DFT results

Task: estimate the rev-vdW-DF2 result for an ordered monolayer of the thiol C11H24S (R-SH → RS* + ½ H2, R = undecyl) on bare Cu(111) substrate (3.64 molecules per nm², 1 per cell) (remark: not checked against measurements; without the metal adatoms that real thiolates bind).
Answer: ΔE_rxn per molecule (vs uncoated surface + gas, negative if favourable) -2.00 eV and areal reaction energy ΔE/A (uncoated surface and gas as reference, ΔE < 0 favorable) -7.3 eV/nm²